We ran harmonic transition-state theory on optB88-vdW//rev-vdW-DF2 on the surface reaction CH₃C(C)CHC(C)CH₃_ads → CH₃C(C)CH_ads + CH₃CC_ads over Ru(0001) (remark: the same calculation in rev-vdW-DF2 missed its lab check on barriers) and found that its log10(kf/s⁻¹) at 200 °C is -2.4, its log10(kf/s⁻¹) at 300 °C is 0.4, its log10(kf/s⁻¹) at 400 °C is 2.4 and its log10(k_rev/s⁻¹) at 300 °C, per site at unit coverages is 3.6.